First-principles data

- InGaZnO4 quenched into the amorphous state at 270 K ps⁻¹, O atom (bonded to 3 In and 1 Ga; 3.33 Å from the defect) at an O vacancy (charge 0; the missing O was bonded to 1 In and 2 Ga; nearest metals Ga at 1.7 Å, In at 2.0 Å, Ga at 2.1 Å, Ga at 3.0 Å and Zn at 3.3 Å): LAK on r2SCAN geometries (remark: such values missed their lab check; a learned potential made the glass) ¹⁷O C_Q 2.61 MHz